As measured, ZrSi2 (Cmcm) has a density of 4.9 g/cm³ (theoretical density). Calculations on zirconium disilicide in P6422, no. 181 with r²SCAN yield a crystallographic density Dx of 4.907 g/cm3, a mean NN distance of 2.693 angstrom, a unit-cell edge length a of 5.005 angstrom, a length of lattice vector c of 6.896 angstrom and a mean distance between the zirconium site and the 10 closest atoms of 2.830 angstrom.
Calculations on AgMgRhH6 in F-43m with r²SCAN yield a lowest optical phonon frequency at Γ (imaginary shown as negative) of -356.7 1/cm, an average high-frequency dielectric constant of 5.425, a n_avg (long-wavelength limit, mean over directions) of 2.329 and a double refraction (ne − no) of 0.000.